PBEsol gives the band of the O-H stretch of weakly hydrogen-bonded OH bonded to Si (2 modes per cell) at the reacting site before the step O-SiMe3* + [AlMe2(OiPr)]2 → O-Al2Me3(OiPr)2* + SiMe4 (earlier: SiMe3(NMe2) binds at O-H and loses NMe2 as HNMe2) on (101) surface of α-cristobalite SiO<sub>2</sub> with 4.9 Q³ silanols/nm² (1.6 nm² cell) (remark: such values missed their lab check in r2SCAN+rVV10) a harmonic freq. (intensity-weighted avg.) of 3570 cm-1.